{"formula": "an O vacancy with added H near the interface of amorphous HfO2 on amorphous SiO2", "case": "0.3 Å into the amorphous HfO2 from interface 1", "xc": "r2SCAN meta-GGA", "remark": "one site in one model; one charge is only metastable; the passivant doesn't stay bonded at the defect; includes a wider rearrangement of the stack; the same calculation in HSE06 missed its lab check", "thermodynamic charge-state transition energy (+3/+2) measured from the valence band top of amorphous HfO2 [eV]": 4.69, "thermodynamic charge-state transition energy (+2/+1) measured from the valence band top of amorphous HfO2 [eV]": -1.36}
{"formula": "a-HfO2/a-Al2O3 interface with a nearby oxygen vacancy", "case": "5.2 Å into the amorphous HfO2 from interface 2, at a site bonded to 4 Hf", "xc": "r2SCAN meta-GGA", "remark": "one site in one model; a metastable level in HSE06; the same calculation in HSE06 missed its lab check", "thermodynamic charge-state transition energy (+1/0) measured from the valence band top of amorphous HfO2 [eV]": 3.01}